Simulation summary

| Formula | Space group | System | Method | Remark | Result |
|---|---|---|---|---|---|
| In2AlN3 | P-3m1 | P = 9 GPa | r2SCAN meta-GGA | without LO-TO splitting | highest optical phonon frequency at Γ 665 1/cm |
| Sn2TeSe4S2 | C2 | - | HSE06 hybrid DFT | - | theoretical bandgap energy 0.93 eV |
| MnZnSi | P4/nmm | - | SevenNet-0 (machine-learned potential) | not the ground state | second-order elastic constant C44 9.43 GPa; Poisson's ratio (Voigt–Reuss–Hill average) 0.404; longitudinal wave speed c_L in a polycrystal 4.540 km/s; aggregate shear-wave velocity V_S 1.824 km/s; elastic Debye temperature θ_D 256.2 K |
| TiAs | P-6m2 | under biaxial strain of -2% in the (0001) plane | PBEsol+DMFT | - | largest persistent d-electron local moment in the paramagnet 0.313 μ_B; largest equal-time local magnetic moment of any d shell 1.629 μ_B; quasiparticle mass enhancement 1.268 |
| YAu2Ga2 | I4/mmm | - | optB88-vdW | - | volume per atom 20.5 Å3/atom |
| ScAuAg | I4mm | [110] axis strained by +2%, remaining dimensions unchanged | r2SCAN meta-GGA | - | average nearest-neighbor distance ⟨d_NN⟩ 2.869 Å; shortest center-to-vertex distance in the Au coordination polyhedron 2.859 Å; longest Au–X distance (X = first-shell neighbor) 3.024 Å |
| LiNiO2 | P21/c | - | BEEF-vdW | - | magnetization M 0.25 μ_B/atom |
| LiZrIn6 | P4/mmm | - | r2SCAN meta-GGA | - | volume per atom 22.4 Å3/atom |